formula & symmetry & method & remark & result \\
\hline
orthorhombic silicon(IV) sulfide & Ibam & r2SCAN+rVV10 & - & minimum energy separation to the next conduction band for states near the CBM 0.97 eV; lightest principal electron mass 0.72 m0; heaviest principal electron mass 1.34 m0; abs(E$_{c}$↑ − E$_{c}$↓) 0.00 eV; energy separation to the next conduction band at the CBM 1.21 eV; minimum splitting between the top two valence bands near the VBM 0.81 eV \\
rhombohedral ordered Sr$_{0.5}$Ca$_{0.5}$S & R$\bar{3}$m & r2SCAN+rVV10 & - & minimum energy separation to the next conduction band for states near the CBM 2.77 eV; lightest principal electron mass 0.42 m0; heaviest principal electron mass 0.42 m0; abs(E$_{c}$↑ − E$_{c}$↓) 0.00 eV; energy separation to the next conduction band at the CBM 3.02 eV; minimum splitting between the top two valence bands near the VBM 0.00 eV \\
wurtzite boron nitride & - & r2SCAN & or more & minimum energy separation to the next conduction band for states near the CBM 5.00 eV; energy separation to the next conduction band at the CBM 5.00 eV \\
orthorhombic GeSe$_{2}$ (germanium(IV) selenide) & Fdd2 & r2SCAN+rVV10 & - & minimum energy separation to the next conduction band for states near the CBM 0.16 eV; lightest principal electron mass 1.16 m0; heaviest principal electron mass 2.35 m0; abs(E$_{c}$↑ − E$_{c}$↓) 0.00 eV; energy separation to the next conduction band at the CBM 0.40 eV; minimum splitting between the top two valence bands near the VBM 0.00 eV \\